First-principles data

Within PBEsol, intermetallic LaAuGa<sub>6</sub> (P4/mmm) (remark: without LO-TO splitting) is found to have a maximum zone-center phonon frequency (no LO-TO splitting) of 256 cm-1.

Within r²SCAN+D3(BJ), δ-GaSe (P6<sub>3</sub>mc) (+2% uniaxial strain along [11-20], other dimensions held) (remark: without LO-TO splitting) is found to have a maximum zone-center phonon frequency (no LO-TO splitting) of 306 cm-1. As measured, unstrained GaSe (ε, P-6m2) has a highest zone-centre phonon of 308 cm⁻¹ (298 K, A1' mode, Raman).

Within PBEsol, La3Y3Li3Mg2Al (Imm2) (on the lattice of La3Y3Zn3Mg2Al) (remark: without LO-TO splitting) is found to have a maximum zone-center phonon frequency (no LO-TO splitting) of 312 cm-1.

Within HSE06, Pb<sub>3</sub>In<sub>2</sub>O<sub>5</sub>Se (P4/mmm) (remark: without LO-TO splitting) is found to have a maximum zone-center phonon frequency (no LO-TO splitting) of 679 cm-1.